Simulation summary

[PBEsol+DMFT] TiAu3Zn3 (space group R-3), (0001) surface, 12.0 Å film: largest lasting moment of a d shell in the paramagnet = 0.807 μB, largest instantaneous moment of a d shell = 1.842 μB, mass enhancement of the quasiparticles = 1.471
[r2SCAN+SOC] cubic Ti2MoPd(110) (space group #225), 11.0 Å slab: work function = 4.45 eV
[PBEsol+DMFT] tetragonal CrMnAs (space group #129), manganese-site titanium, 1 in every 8 substituted: largest lasting moment of a d shell in the paramagnet = 2.584 μB, largest instantaneous moment of a d shell = 3.042 μB
[MEAM (force field)] rhombohedral Ag8Cu (space group #148) (remark: without LO-TO splitting): top optical phonon = 164 cm-1